Calculated properties

* Li4TaO5 in I4/m: r²SCAN net spin moment 0.10 μB per atom
* tetragonal RuTa in P4/mmm, #123: r²SCAN net spin moment 0.00 μB per atom
* cubic RhTa3 in Pm-3n, #223: GGA-PBEsol net spin moment 0.00 μB per atom
* tetragonal Mo4Nb in I4/mmm, #139: r²SCAN net spin moment 0.00 μB per atom
* monoclinic Fe2Ge3O8 in C2/m, #12: HSE net spin moment 0.00 μB per atom
* CuCdGaS3 in Cm: HSE06+D3 net spin moment 0.00 μB per atom
* rhombohedral ordered Cd0.8Zn0.2S in R3m, #160: r2SCAN+rVV10 net spin moment 0.00 μB per atom
* TeS4O14 in P21/c: r²SCAN net spin moment 0.00 μB per atom